Calculations on Si on C's site near the interface of nitrided SiO2 on 4H-SiC(11-20) (5.3 Å into the 4H-SiC from interface 2, at a site bonded to 4 Si) with HSE06 (remark: one site in one model; one charge is only metastable; this method missed its lab check) yield a vertical level above valence band of 4H-SiC (charge +2 to +1) of 0.15 eV, a relaxation energy after the vertical transition (charge +2 to +1) of 0.36 eV, a vertical level above valence band of 4H-SiC (charge +1 to +2) of -0.47 eV, a relaxation energy after the vertical transition (charge +1 to +2) of 0.26 eV and a mass-weighted displacement ΔQ between the charge states (+2/+1) of 0.9 amu^½ Å.